First-principles data

crystal & system & method & remark & result \\
\hline
bare Ta(110) & Ti atom (in Cl2Ti; bonded to 2 Cl, and to 3 Ta of the surface) of the adsorbed product of the step TiCl3* → TiCl2* + Cl* (earlier: TiCl4 dissociates at its bond to Cl), coverage 0.81 per nm² & r²SCAN+rVV10 & may be in another magnetic state; the product may have lower forms & bonded Ti–Cl distance 2.41 angstrom; smallest r(Ti–Ta) to a substrate atom 2.40 angstrom; largest Ti(adsorbate)–Ta(surface) bond distance 3.03 angstrom; Δz above the uppermost heavy atom of the adsorbate-free surface 2.0 angstrom \\
GaAs (110) face with all top gallium sites singly occupied by OH and all top arsenic sites singly occupied by hydrogen & Ti atom (in Cl3Ti; bonded to 3 Cl, and to O of the surface) of the adsorbed product of the step O-H* + TiCl4 → O-TiCl3* + HCl, coverage = 0.74/nm2 & r²SCAN+rVV10 & the surface is metastable, as it has a lower form; the product may have lower forms & bonded Ti–Cl distance 2.22 angstrom; adsorbate–surface Ti–O bond length 1.70 angstrom; Δz above the uppermost heavy atom of the adsorbate-free surface 1.6 angstrom \\